Simulation summary

compound & space group & case & method & (−/0) CTL above the VBM [eV] & (−/0) CTL below the CBM [eV] \\
\hline
As2LaP3 & P21/m & substitutional C on the P site (C_P), Wyckoff position 4f (0.38, 0.59, 0.02) & HSE & 0.02 & 0.07 \\